We ran DFT (r2SCAN) on orthorhombic B4AsP3 [Pmn2_1, #31] and found that its density is 3.61 g/cm³, its energy above competing phases is 23 meV/atom and its cohesive energy is 5.10 eV/atom.
We ran hybrid DFT (HSE06) on orthorhombic MgRe2N4 [Cmc2_1, #36] and found that its calculated least direct gap is 1.57 eV and its calculated band gap with spin-orbit coupling is 1.01 eV.
We ran r2SCAN+rVV10 on tetragonal Li6Cd2ZnSi3Se12 [I-4, #82] and found that its volume is 23 Å³ per atom.
When triclinic Gd8AgGa7O24 [P1, #1] is calculated with DFT (r2SCAN), the shear modulus is 76 GPa and the Young's modulus is 200 GPa.
We ran r2SCAN+rVV10 on trigonal CaBi4O9 [P-3, #147] and found that its calculated band gap is 0.2 eV.
When orthorhombic Ti8Sn15TeO48 [Cmm2, #35] is calculated with hybrid DFT (HSE06), the formation energy is -2.1 eV per atom.
We ran DFT (r2SCAN) on trigonal Ba3Ga2WO9 [P-3m1, #164] and found that its shear modulus is 60 GPa and its Young's modulus is 158 GPa.
We ran DFT (r2SCAN) on rhombohedral Rh5Ge3 [R-3m, #166] and found that its shear modulus is 65 GPa and its Young's modulus is 175 GPa.
We ran DFT (PBEsol) on rhombohedral Ti2PSe2 [R-3m, #166] and found that its net magnetic moment is 0.0 μB per atom.
We ran DFT (r2SCAN) on Nd2Os3B5 [C2] (remark: 4f moments left out) and found that its net magnetic moment is 0.0 μB per atom.
We ran DFT (r2SCAN) on rhombohedral Hf3C2Sb2(0001) [R-3m, #166] and found that its adsorption energy of whole H2O in r2SCAN is -0.09 eV.
When monoclinic TaNb2O6(30-1) [P2_1/c, #14] is calculated with DFT (r2SCAN), the ionization potential is 4.4 eV.
We ran r2SCANh on rhombohedral ordered Rb0.25K0.5Na0.25InO2 [R-3m, #166] and found that its calculated least direct gap is 3.66 eV, its calculated band gap with spin-orbit coupling is 3.63 eV and its density is 5.71 g/cm³.
We ran DFT (r2SCAN) on orthorhombic TlBaI3 [Cmcm, #63] and found that its formation energy is -1.5 eV per atom.
When trigonal Sc6Hf15C19 [P-3, #147] is calculated with DFT (r2SCAN) (remark: the magnetic order is undecided), the net magnetic moment is 0.0 μB per atom.
We ran DFT (r2SCAN) on tetragonal TaGa2Al [I-4m2, #119] and found that its shear modulus is 105 GPa and its Young's modulus is 254 GPa.
When rhombohedral Zr5TlC4Sb [R3m, #160] is calculated with r2SCAN, for its lowest face, the surface energy is 0.32 J/m² and the work function is 4.72 eV.
We ran r2SCAN+rVV10 on triclinic Si(HPO4)2 [P1, #1] and found that its bulk modulus is 40 GPa.
We ran r2SCAN+D4 on tetragonal Nb2Te [P4/nmm, #129] and found that its formation energy is -0.3 eV per atom.
When NaSr4GdYAl(BO3)6 [P1] is calculated with DFT (r2SCAN), the bulk modulus is 84 GPa.
When rhombohedral Al3VO6 [R3, #146] is calculated with DFT (r2SCAN), the density is 4.24 g/cm³, the energy above competing phases is 42 meV/atom and the cohesive energy is 6.35 eV/atom.
We ran r2SCAN+rVV10 on triclinic Bi6As10O23 [P1, #1] and found that its formation energy is -1.3 eV per atom.
We ran RPBE on rhombohedral Zr3Au2C2(0001) [R-3m, #166] (remark: on (0001), next to Au) and found that its barrier to splitting gaseous H2O in RPBE is 1.73 eV and its transition-state energy for splitting H2O in RPBE is 1.73 eV.
When tetragonal CdZn2BeTe4 [I-42m, #121] is calculated with r2SCAN+rVV10, the volume is 28 Å³ per atom.